Calculated properties

low-density non-crystalline InGaZnO4 (mass density 5.24 g/cm³), O atom (bonded to 3 In; 3.07 Å from the defect) at an O vacancy holding two H (charge 0; as two H on metals; the missing O was bonded to 2 Ga and 1 Zn; nearest metals Ga at 1.7 Å, Ga at 1.9 Å, Zn at 3.4 Å, In at 3.9 Å and Ga at 4.1 Å)
functional: LAK on r2SCAN geometries
remark: such values missed their lab check; a learned potential made the glass
nuclear quadrupole coupling constant C_Q of ¹⁷O: 3.97 MHz